Calculated properties

(112̄0)-oriented Ba2 Cl1 P1 surface in R3̄m, 9.2 Å slab by PBEsol -> VBM depth below vacuum 2.99 eV
Sr2NiMoO6 in I4/m, N substituting for O (4-fold site), 8.33% N by PBE -> total magnetic moment per cell 3 μB, maximum spin magnetic moment on a single atom 1.612 μB
Cs₂AgSbCl₆ double perovskite in Fm3̄m by PBE -> electron band mass 0.36 mₑ
InAlGa2O6 in R3 by SCAN -> calculated E_gap 3.26 eV